Simulation summary

[PET-OMat-S (machine-learned potential)] Pd₂NiGa in P4/mmm, no. 123: elastic tensor component C44 = 78.00 GPa, Poisson's ratio (Voigt–Reuss–Hill average) = 0.341, longitudinal wave speed c_L in a polycrystal = 4.840 km s⁻¹, transverse elastic wave velocity in the polycrystal = 2.379 km s⁻¹, Debye characteristic temperature from elastic data = 330.9 K
[SevenNet-l3i5 (machine-learned potential)] FeZn₅ in R32, no. 155 (remark: not the ground state): elastic tensor component C44 = 27.75 GPa, Poisson's ratio (Voigt–Reuss–Hill average) = 0.377, longitudinal wave speed c_L in a polycrystal = 4.190 km s⁻¹, transverse elastic wave velocity in the polycrystal = 1.863 km s⁻¹, Debye characteristic temperature from elastic data = 259.6 K
[MACE-MPA-0 (machine-learned potential)] CaB₂GeO₆ in R-3, no. 148: elastic tensor component C44 = 47.40 GPa, Poisson's ratio (Voigt–Reuss–Hill average) = 0.268, longitudinal wave speed c_L in a polycrystal = 7.625 km s⁻¹, transverse elastic wave velocity in the polycrystal = 4.293 km s⁻¹, Debye characteristic temperature from elastic data = 652.7 K
[PET-OMAD-S (machine-learned potential)] Ta₃TiC₂Sn₂ in P3m1, no. 156: elastic tensor component C44 = 93.19 GPa, Poisson's ratio (Voigt–Reuss–Hill average) = 0.303, longitudinal wave speed c_L in a polycrystal = 4.724 km s⁻¹, transverse elastic wave velocity in the polycrystal = 2.510 km s⁻¹, Debye characteristic temperature from elastic data = 337.6 K